Computed values

We ran DFT-r2SCAN on Ca3CoC4 (C2/m) and found that its bulk modulus is 74 GPa.
When tetragonal InB3P4 (P-4m2) is calculated with MACE-MPA-0 (machine-learned potential), the bulk modulus is 108 GPa.
When monoclinic BaGeAs2O8 (C2/m) is calculated with DFT-r2SCAN, the bulk modulus is 69 GPa.
When tetragonal molybdenum(VI) tetrachloride oxide (MoOCl4) (I4) is calculated with optB88-vdW, the bulk modulus is 18 GPa.
When Y2ScIrAl3Sn2 (Amm2) is calculated with SevenNet-0 (machine-learned potential), the bulk modulus is 69 GPa.
When tetragonal Ta2MnIn (P4/mmm) is calculated with DFT-r2SCAN, the bulk modulus is 170 GPa.
We ran DFT-PBEsol on CuSn2 (Fm-3m) and found that its bulk modulus is 74 GPa.
When tetragonal Ba6SiGeO2 (P4/mmm) is calculated with DFT-r2SCAN, the bulk modulus is 43 GPa.
When rhombohedral Ba3Mo2O9 (R-3m) is calculated with PET-OMat-S (machine-learned potential), the bulk modulus is 86 GPa.
We ran MACE-MPA-0 (machine-learned potential) on tetragonal FePd2Al3 (P4/mmm) and found that its bulk modulus is 168 GPa.
We ran DFT-PBEsol on monoclinic Sr2ZrIrO6 (C2/m) and found that its bulk modulus is 179 GPa.
When Ca3Ag3As2Sb (P-62m) is calculated with MACE-MPA-0 (machine-learned potential), the bulk modulus is 57 GPa.
When Ta2Nb2Ir5 (Immm) is calculated with DFT-PBEsol, the bulk modulus is 291 GPa.
We ran EAM (force field) on monoclinic Ag5Cu3 (P2/m) and found that its bulk modulus is 115 GPa.
We ran MACE-MPA-0 (machine-learned potential) on cubic MoMnFeGa (P-43m) and found that its bulk modulus is 207 GPa.
We ran DFT-PBEsol on Sr2SiCN4 (C2/m) and found that its bulk modulus is 43 GPa.
We ran SevenNet-l3i5 (machine-learned potential) on RuCo2Ni2Si10 (R3m) and found that its bulk modulus is 172 GPa.
When triclinic AlPTe2Se2 (P1) is calculated with DFT-HSE06, the bulk modulus is 17 GPa.
When tetragonal VRe7 (P4/mmm) (in the unit cell of VW7) is calculated with PET-OMat-S (machine-learned potential), the bulk modulus is 250 GPa.
We ran EAM (force field) on rhombohedral CoNi3Ag4 (R3m) and found that its bulk modulus is 128 GPa.
When orthorhombic V5Tl (Cmmm) is calculated with DFT-r2SCAN, the bulk modulus is 170 GPa.
When SnB2MoO6 (R-3) is calculated with MACE-MPA-0 (machine-learned potential), the bulk modulus is 83 GPa.
When tetragonal BeZn4Te5 (I-4) (in the unit cell of BeCd4Te5) is calculated with PET-MAD-S 1.6 (machine-learned potential), the bulk modulus is 23 GPa.
When hexagonal LuAgO2 (P6_3/mmc) is calculated with MACE-MPA-0 (machine-learned potential), the bulk modulus is 106 GPa.